Calculated properties

Ru [Fm-3m], under a constant hydrostatic tension of 2 GPa, in tension along [100], other stresses relaxed, stress and strain counted from the hydrostatic state by DFT (PBEsol) -> true tensile stress (at 1% tensile strain) 3.34 GPa, true tensile stress (at 2.5% tensile strain) 8.28 GPa, true tensile stress (at 5% tensile strain) 16.8 GPa
intermetallic Ni2Al3 [P-3m1], D513 structure, in tension along [10-10], other stresses relaxed by DFT (PBEsol) -> true tensile stress (at 15% tensile strain) 18.3 GPa, true tensile stress (at 17.5% tensile strain) 18.5 GPa, true tensile stress (at 20% tensile strain) 18.1 GPa, true tensile stress (at 22.5% tensile strain) 17.3 GPa
vanadium disilicide [P6_222], C40 structure, in tension along [2-1-10], other stresses relaxed by r2SCAN meta-GGA (remark: run without spin, though a magnetic state lies lower at the highest stress) -> true tensile stress (at 1% tensile strain) 3.67 GPa, true tensile stress (at 2.5% tensile strain) 8.65 GPa, true tensile stress (at 5% tensile strain) 15.7 GPa, true tensile stress (at 7.5% tensile strain) 21.3 GPa, true tensile stress (at 10% tensile strain) 25.5 GPa, true tensile stress (at 12.5% tensile strain) 28.5 GPa
cobalt [Fm-3m], in tension along [100], other stresses relaxed by r2SCAN meta-GGA (remark: past the first instability in PBEsol) -> true tensile stress (at 50% tensile strain) 37.0 GPa
indium arsenide [F-43m], in uniaxial strain normal to (100), lateral lattice held by r2SCAN meta-GGA -> true tensile stress (at 36% tensile strain) 15.4 GPa, true tensile stress (at 39% tensile strain) 15.4 GPa, true tensile stress (at 42% tensile strain) 15.3 GPa, true tensile stress (at 45% tensile strain) 15.1 GPa
GaP [P63mc], wurtzite structure, in tension along [0001], other stresses relaxed by RPBE -> true tensile stress (at 1% tensile strain) 1.54 GPa, true tensile stress (at 2.5% tensile strain) 3.69 GPa, true tensile stress (at 5% tensile strain) 6.86 GPa, true tensile stress (at 7.5% tensile strain) 9.48 GPa, true tensile stress (at 10% tensile strain) 11.4 GPa, true tensile stress (at 12.5% tensile strain) 12.4 GPa
tungsten carbide [P-6m2], WC-type structure, in uniaxial strain normal to (0001), lateral lattice held by RPBE -> true tensile stress (at 1.2% tensile strain) 10.6 GPa, true tensile stress (at 3% tensile strain) 25.1 GPa, true tensile stress (at 6% tensile strain) 45.5 GPa, true tensile stress (at 9% tensile strain) 61.9 GPa, true tensile stress (at 12% tensile strain) 74.9 GPa
aluminum arsenide [F-43m], under a constant hydrostatic pressure of 8 GPa, in tension along [111], other stresses relaxed, stress and strain counted from the hydrostatic state by RPBE -> true tensile stress (at 15% tensile strain) 18.5 GPa, true tensile stress (at 17.5% tensile strain) 20.2 GPa, true tensile stress (at 20% tensile strain) 21.3 GPa, true tensile stress (at 22.5% tensile strain) 21.5 GPa, true tensile stress (at 25% tensile strain) 21.2 GPa, true tensile stress (at 27.5% tensile strain) 20.1 GPa
CuI [F-43m], in tension along [100], other stresses relaxed by DFT (PBEsol) -> true tensile stress (at 1% tensile strain) 0.27 GPa, true tensile stress (at 2.5% tensile strain) 0.73 GPa, true tensile stress (at 5% tensile strain) 1.49 GPa, true tensile stress (at 7.5% tensile strain) 2.32 GPa, true tensile stress (at 10% tensile strain) 3.19 GPa, true tensile stress (at 12.5% tensile strain) 4.11 GPa
Ge [Fd-3m], ordered alloy with Sb on 1 of 16 Ge sites, neutral Ge15Sb cell of symmetry R3m, in tension along [111], other stresses relaxed by r2SCAN meta-GGA -> true tensile stress (at 1% tensile strain) 0.60 GPa, true tensile stress (at 2.5% tensile strain) 2.11 GPa, true tensile stress (at 5% tensile strain) 4.57 GPa, true tensile stress (at 7.5% tensile strain) 6.79 GPa, true tensile stress (at 10% tensile strain) 8.75 GPa, true tensile stress (at 12.5% tensile strain) 10.3 GPa
copper [Fm-3m], ordered alloy with zirconium at a site fraction x = 1/16 on the copper sublattice, neutral Cu15Zr cell of symmetry Fmmm, in tension along [110], other stresses relaxed by RPBE -> true tensile stress (at 10% tensile strain) 2.16 GPa
silicon carbide [F-43m], in uniaxial strain normal to (110), lateral lattice held by RPBE -> true tensile stress (at 18% tensile strain) 48.3 GPa, true tensile stress (at 21% tensile strain) 50.2 GPa, true tensile stress (at 24% tensile strain) 51.2 GPa, true tensile stress (at 27% tensile strain) 51.1 GPa, true tensile stress (at 30% tensile strain) 50.2 GPa, true tensile stress (at 33% tensile strain) 48.7 GPa